{"formula": "Al₃Y intermetallic", "sg": "P6₃/mmc, no. 194", "case": "v_Al–Nᵢ complex, in a hole beside the vacant site", "xc": "r²SCAN", "relaxation volume (288-site supercell) [Å³]": 0.5, "distance from the defect atom to the nearest Al atom [Å]": 1.87, "distance from the N defect atom to the center of the vacant site [Å]": 2.75, "Bader charge of the N defect atom [e]": -2.25}
{"formula": "SiO₂/Si₀.₇₅Ge₀.₂₅(001) strained to Si", "case": "Si dangling bond (backed by two Si and one Ge, a model of the Pb1 centre) near the interface, 1.0 Å into the Si0.75Ge0.25 from interface 1, total charge 0, reaction: Si• + H2S → Si-SH + H", "xc": "r²SCAN+rVV10", "remark": "one path at one site in one model; an end point may not be fully relaxed; not checked against measurements", "energy of the initial state relative to the neutral dangling bond alone and H2S in the gas [eV]": -0.27, "energy of the transition state relative to the neutral dangling bond alone and H2S in the gas [eV]": 1.43}
{"formula": "transition state for the gas-phase silylation reaction Ta(CH₃O)₅ + Si₂H₆ → Ta(CH₃O)₄(SiH₃) + SiH₃OCH₃", "case": "on the singlet surface", "xc": "ωB97X-D3(BJ)", "Ta-O distance (breaking bond) [Å]": 2.14, "Ta-O Mayer bond order (breaking bond)": 0.47, "Si-Si distance (breaking bond) [Å]": 2.51, "Si-Si Mayer bond order (breaking bond)": 0.74, "Ta-Si distance (forming bond) [Å]": 2.87, "Ta-Si Mayer bond order (forming bond)": 0.33}
{"formula": "beta-Ga₂O₃", "sg": "C2/m, no. 12", "case": "point defect Si_O, threefold O site with two tetrahedral Ga neighbors, neutral, Si relaxed off-site, 1×10²⁰ cm⁻³, axes b < c < a", "xc": "HSE06 (partly with r²SCAN force constants) + T-matrix and Boltzmann transport", "remark": "the same calculation in r2SCAN missed its lab check", "lattice thermal conductivity at 300 K (along a) [W/(m K)]": 10.1, "lattice thermal conductivity at 300 K (along b) [W/(m K)]": 15.3, "lattice thermal conductivity at 300 K (perpendicular to a and b) [W/(m K)]": 13.6}
{"formula": "amorphous indium-gallium oxide (1:5 In:Ga)", "case": "Ga atom (bonded to 4 O at 1.84 to 1.91 Å) (the higher in coupling of 2 such), pristine, quenched model 8", "xc": "r²SCAN with semicore states", "remark": "such values missed their lab check; a learned potential made the glass", "quadrupole coupling C_Q of ⁷¹Ga [MHz]": 18.5}
{"formula": "subsurface N interstitial in Si/Ti-terminated C54-TiSi₂(131)", "case": "axes a < b < c, the most weakly bound atom of an adsorbed layer of 5.4 N atoms/nm² (4 per cell), with the others left on the surface, most stable site 2.15 to 4.3 Å deep", "xc": "rev-vdW-DF2", "largest displacement of a host atom (in the cell, from all its N atoms together) [Å]": 0.44, "strain energy of the host lattice (in the cell, from all its N atoms together) [eV]": 1.79}
{"formula": "gallium arsenide (GaAs)", "case": "Te_As–Ga_As complex, most stable configuration of each charge state", "xc": "HSE", "transition level above valence band (0/-1) [eV]": 0.54, "pressure coefficient of the transition level's height above the valence band (0/-1) [meV/GPa]": 3, "pressure coefficient of the transition level's depth below the conduction band (0/-1) [meV/GPa]": 114}
{"formula": "amorphous indium-zinc oxide (1:5 In:Zn)", "case": "Zn atom (with a share of the trapped electrons; neighbours O at 1.95, 2.04 and 2.06 Å; nearest metal Zn at 2.46 Å; 1.81 Å from the defect) at an O vacancy (charge 0; the missing O was bonded to 4 Zn; nearest metals Zn at 1.7 Å, Zn at 1.7 Å, Zn at 1.8 Å, Zn at 2.4 Å and Zn at 3.2 Å)", "xc": "HSE06 on r²SCAN geometries", "remark": "such values missed their lab check; a learned potential made the glass", "quadrupole coupling C_Q of ⁶⁷Zn [MHz]": 17.1, "field-gradient asymmetry η": 0.78}
{"formula": "β-Si₃N₄", "case": "point defect Fe_Si, most stable configuration of each charge state", "xc": "r²SCAN", "remark": "the supercell may bias an open shell's anisotropy; not checked against measurements", "lowest principal value of the elastic dipole (positive if it expands the crystal) (charge -2, Fermi level at the valence band top) [eV]": 11.6, "middle principal value of the elastic dipole (positive if it expands the crystal) (charge -2, Fermi level at the valence band top) [eV]": 17.1, "highest principal value of the elastic dipole (positive if it expands the crystal) (charge -2, Fermi level at the valence band top) [eV]": 20.2}
{"formula": "hydroxylated α-Al2O3(0001), with 15.3 bridging OH per nm²", "case": "band of the bend of CH bonded to two C (mixed with the C-C stretch of CH bonded to two C; the highest in wavenumber of 9 such; one mode per cell) at the reacting site after the step O-H* + SiPh(OMe)3 → O-SiPh(OMe)2* + MeOH, 1.4 nm² cell", "xc": "r²SCAN+rVV10", "remark": "the product may have lower forms", "share of the named motion in the band [%]": 73}
{"formula": "hydroxylated (0001) surface of hexagonal La₂O₃ with 10.0 OH groups per nm²", "case": "C atom (bonded to H and 2 C; one of 5 alike) of intact adsorbed aniline, coverage 0.83 × 10¹⁴ cm⁻²", "xc": "PBEsol ΔSCF on r²SCAN+rVV10 geometries", "remark": "not checked against measurements; one of several forms of this termination; the surface is metastable, as it has a lower form; a bond of the surface opens; a little less sure, as it converged slowly", "core-level C 1s binding-energy shift (relative to C bonded to H and 2 C in gaseous aniline, a mean over 5 such atoms) [eV]": -1.05}
{"formula": "threefold-coordinated Ge atom with one dangling bond and three O neighbours, near the interface between GeO₂ and Ge(111)", "case": "5.9 Å deep in a-GeO₂, measured from interface 2", "xc": "HSE", "remark": "one site in one model; this method missed its lab check", "transition level above valence band of Ge (0/-1) [eV]": 0.50}
{"formula": "additional molybdenum atom in the amorphous TiO₂ matrix", "case": "lowest-energy site per supercell, averaged over supercells", "xc": "HSE06 on r²SCAN geometries", "remark": "not checked against measurements; a learned potential made the glass; charge or spin leaves the guest in some cells", "transition level above valence band (+5/+3) [eV]": 3.01}
{"formula": "gaseous TaCl4(Me-amd)", "case": "name: tetrachloro(N,N'-dimethylacetamidinato)tantalum", "xc": "binary-encounter-Bethe (BEB) theory on G0W0 levels//ωB97X-D3(BJ)", "remark": "not checked against measurements", "total electron-impact ionization cross section at 10 eV [Å²]": 0.116, "total electron-impact ionization cross section at 12 eV [Å²]": 1.20, "total electron-impact ionization cross section at 15 eV [Å²]": 5.26, "total electron-impact ionization cross section at 20 eV [Å²]": 13.1, "total electron-impact ionization cross section at 30 eV [Å²]": 23.9, "total electron-impact ionization cross section at 50 eV [Å²]": 32.3}
{"formula": "monolayer MoS2, after adsorbing 1.4 H per nm²", "case": "reaction 1/2 H2(g) → H(surface), 1.40 nm² cell", "xc": "RPBE//r²SCAN+rVV10", "remark": "not checked against measurements", "mean reaction energy (from zero up to this coverage) [eV]": 1.42}
{"formula": "hydroxylated anatase TiO₂(001) surface with a terminal OH density of 4.7 nm⁻²", "case": "reaction O-Ti(NEtMe)3* + H2O → O-Ti(NEtMe)2(OH)* + HNEtMe (co-reactant's ligand exchange; following O-H* + Ti(NEtMe)4 → O-Ti(NEtMe)3* + HNEtMe; the grafted Ti is bonded to one O of the surface), 1.28 nm² slab cell", "xc": "r²SCAN+rVV10", "remark": "this method missed its lab check on barriers; a barrierless path may exist; a higher saddle may lie on the way; the saddle covers only a later part of the step; the starting surface has a lower form", "activation barrier (from the start of the path) [eV]": 0.01, "transition-state energy (relative to the separated reactants) [eV]": -0.92, "overall barrier (largest rise from any state to a later one, desorption included) [eV]": 0.58}
{"formula": "amorphous gallium-zinc oxide (1:1 Ga:Zn)", "case": "O atom (neighbours Ga at 1.80 Å (which has 4 O), Zn at 1.94 Å (5 O), Zn at 1.96 Å (4 O)), undefected host, quenched structure no. 2, broadening width 1 eV, energies corrected to reproduce the experimental peak in ZnO", "xc": "r²SCAN with a full core hole", "remark": "such values missed their lab check; a learned potential made the glass", "onset of the O K-edge absorption (where the cross-section reaches 0.25 Mb) [eV]": 532.12, "centroid of the O K-edge absorption (over 528 to 548 eV) [eV]": 538.77, "peak energy of the O K-edge absorption (1st of 3 peaks) [eV]": 534.0, "peak energy of the O K-edge absorption (2nd of 3 peaks) [eV]": 539.8, "peak energy of the O K-edge absorption (3rd of 3 peaks) [eV]": 542.5}
{"formula": "α-AlF3(01-12) at its sixfold site", "case": "reaction AlH* + 2 F* → Al vacancy + AlHF2(g) at a top Al atom (originally bonded to 6 F), 1.92 nm² cell", "xc": "rev-vdW-DF2//r²SCAN+rVV10", "remark": "not checked against measurements", "desorption energy of the etch product [eV]": 4.52}
{"formula": "amorphous SiO2 with one OH group to six Si (modelled as Si36O75H6)", "case": "reaction Si-O + CH3OH → Si-OCH3 + H-O of one molecule with one Si-O bond, at one 1.64 Å bond picked as typical, with the attacked Si bonded to 4 O, and the leaving O to 2 Si at an angle of 132° to the bond", "xc": "r²SCAN+rVV10", "remark": "not checked against measurements; the glass is a bond-switching model; includes a lasting rearrangement of the glass", "energy of the molecule beside the bond before it reacts (relative to the free gas and the empty glass) [eV]": -0.45}
{"formula": "α-cristobalite SiO₂(101) with 4.9 Si-H per nm²", "case": "etch step (*O)3SiH + HF(g) + H2O(g) → (*O)2SiHF + *OH + H2O(g) (HF breaking the Si-O back bond, with H2O as the proton's relay), periodic slab with a lateral area of 1.63 nm²", "xc": "rev-vdW-DF2//r²SCAN+rVV10", "remark": "not checked against measurements; a better way to the gas may need less", "desorption energy of the gaseous product [eV]": 0.49}
{"formula": "(Si2Ga)≡N• dangling bond near the Si₃N₄/polar Al₀.₂₅Ga₀.₇₅N interfaces", "case": "within amorphous Si₃N₄, 1.3 Å from interface 1 (Al₀.₂₅Ga₀.₇₅N (0001), metal face, against Si₃N₄)", "xc": "TASK", "remark": "one site in one model; the carrier is trapped on other atoms nearby; involves a charge at which the stack's own anions bond to each other; the same calculation in HSE06 missed its lab check", "effective correlation energy U (charge 0) [eV]": 0.11}
{"formula": "amorphous indium-zinc oxide (5:1 In:Zn)", "case": "O atom (bonded to 3 In; 3.03 Å from the defect) at two interstitial H from a split H2 (charge 0; as one H on metal and a hydroxyl; the metals nearest to either H are In at 1.8 Å, Zn at 2.3 Å, Zn at 2.4 Å, In at 2.8 Å and In at 2.8 Å)", "xc": "r²SCAN", "remark": "not checked against measurements; a learned potential made the glass; with the core hole its sign may differ", "initial-state O 1s binding-energy shift (relative to its element's mean in the defect-free film) [eV]": -0.24, "initial-state O 1s binding-energy shift (relative to the same atom without the defect) [eV]": 0.14}
{"formula": "orthorhombic perovskite PbZrO₃", "sg": "Pbam, no. 55", "case": "point defect Bi_Pb, 4h Wyckoff site, 8 O neighbours, mean distance 2.73 Å", "xc": "HSE", "remark": "spin-orbit coupling matters here, and is left out; a charge may not be stable; the carriers may be the host's own; the host's gap is unsure; this method missed its lab check", "transition level above valence band (+3/+1) [eV]": 0.27, "transition level below conduction band (+3/+1) [eV]": 3.66}
{"formula": "Mo3Si", "sg": "Pm-3n", "case": "Zr on Mo's site, rich limits set by the pure elements or spontaneous vacancies, ignoring other compounds", "xc": "r²SCAN", "remark": "not checked against measurements", "solution energy (Mo-rich, Zr from bulk Zr) [eV]": -0.07, "solution energy (Si-rich, Zr from bulk Zr) [eV]": -0.51}